First-principles data

According to HISS, technetium on the titanium site (Tc_{Ti}) in tetragonal SrTiO3 (No. 140) (total magnetic moment 3 μB for q = 0 and 2 μB for q = -1) (remark: depends on the cell's size; may include a distortion of the host itself; from an extrapolated curve; such values missed their lab check) has an E(q = -1, Req of q = 0) − E(q = -1, Req of q = -1) of 0.80 eV and a Huang–Rhys factor S for relaxation in charge state -1 from the geometry of charge state 0 of 16.
At the HISS level, germanium on the magnesium site (Ge_{Mg}) in MgO (magnesium oxide) (total magnetic moment 0 μB for q = +2 and 1 μB for q = +1) (remark: one charge is never the lowest (negative U); such values missed their lab check) shows an E(q = +2, Req of q = +1) − E(q = +2, Req of q = +2) of 2.35 eV, a Huang–Rhys factor S for relaxation in charge state +2 from the geometry of charge state +1 of 31, an effective harmonic phonon energy of the q = +2 potential energy curve in the +2/+1 configuration coordinate diagram of 72 meV, an effective harmonic phonon energy of the q = +1 potential energy curve in the +2/+1 configuration coordinate diagram of 63 meV and a 0 K emission peak width (FWHM) for capture of a VBM hole by the +1 charge state of 0.89 eV.
At the HISS level, the scandium–carbon complex (Sc_{Si}–C_{i}) in 4H-SiC (No. 186) (Si_k site, net magnetic moment 0 μB when the charge is +3 and 1 μB when it is +2) (remark: the same atoms are lower as another defect; one charge is never the lowest (negative U); an unsure charge correction; such values missed their lab check) shows an E(q = +3, Req of q = +2) − E(q = +3, Req of q = +3) of 0.60 eV, a Huang–Rhys factor S for relaxation in charge state +3 from the geometry of charge state +2 of 8.5, an effective harmonic phonon energy of the q = +3 potential energy curve in the +3/+2 configuration coordinate diagram of 65 meV, an E(q = +2, Req of q = +3) − E(q = +2, Req of q = +2) of 0.60 eV, a Huang–Rhys factor S for relaxation in charge state +2 from the geometry of charge state +3 of 8.5 and an effective harmonic phonon energy of the q = +2 potential energy curve in the +3/+2 configuration coordinate diagram of 66 meV.
At the HSE06 hybrid DFT level, the nitrogen–silicon complex (N_{O}–Si_{Ga}) in InGaZnO4 (indium gallium zinc oxide) (No. 10) (cation-ordered structure, O site coordinated by 2 Ga + 2 Zn, average distance 2.03 Å, total magnetic moment 0 μB for q = +2 and 1 μB for q = +1, metastable configuration for q = +2) (remark: a lower electronic state was found; from an extrapolated curve; such values missed their lab check) shows an E(q = +1, Req of q = +2) − E(q = +1, Req of q = +1) of 4.40 eV.
According to HSE06 hybrid DFT, silicon on the hafnium site (Si_{Hf}) in ordered Hf0.5Zr0.5O2 (No. 7) (total magnetic moment 0 μB for q = 0 and 1 μB for q = -1, metastable configuration at q = 0) (remark: from an extrapolated curve; such values missed their lab check) has an E(q = -1, Req of q = 0) − E(q = -1, Req of q = -1) of 1.69 eV and a Huang–Rhys factor S for relaxation in charge state -1 from the geometry of charge state 0 of 57.
At the DD-RSH-CAM level, phosphorus on the boron site (P_{B}) in cubic BAs (remark: unreliable, as a larger cell changes the relaxation energy greatly) shows a lattice relaxation energy for hole capture by the +1 charge state of 0.17 eV.
At the HISS level, Ga on Al's site next to interstitial H in α-Al2O3 (R-3c) (net spin 0 μB at charge +1 and 1 μB at charge 0, in a metastable form at charge +1) (remark: one charge is never the lowest (negative U); such values missed their lab check) shows an E(q = +1, Req of q = 0) − E(q = +1, Req of q = +1) of 4.77 eV.
At the r2SCAN meta-GGA level, a substitutional cobalt atom (Co_{C}) in C (No. 227) (total magnetic moment 0 μB for q = +1 and 1 μB for q = 0) (remark: such values missed their lab check) shows an E(q = +1, Req of q = 0) − E(q = +1, Req of q = +1) of 0.25 eV, a Huang–Rhys factor S for relaxation in charge state +1 from the geometry of charge state 0 of 5.2, an effective harmonic phonon energy of the q = +1 potential energy curve in the +1/0 configuration coordinate diagram of 48 meV, an E(q = 0, Req of q = +1) − E(q = 0, Req of q = 0) of 0.23 eV, a Huang–Rhys factor S for relaxation in charge state 0 from the geometry of charge state +1 of 4.8 and an effective harmonic phonon energy of the q = 0 potential energy curve in the +1/0 configuration coordinate diagram of 48 meV.